1. FrCuO2 in Cmcm: TM (remark: doubtful) CBM effective mass 1.51 m_0
2. PtPdNi2, (11-20) film, thickness ≈ 8 Å, Fe substituted for the outermost Pd: PBEsol ⟨dNN⟩ 2.461 Å, distance between the outermost atomic planes 6.601 Å, substituent–host NN distance in the slab 2.445 Å
3. tetragonal YScSn in P4/nmm, #129: SevenNet-0 (machine-learned potential) compression modulus 68 GPa
4. trigonal Y3Sc2InN6 in P-3m1, #164, N_{i}⁰ center, calculated in a cell of 36 atoms: r²SCAN total magnetic moment per cell 1 Bohr magnetons, largest local magnetic moment (spin contribution) 0.166 Bohr magnetons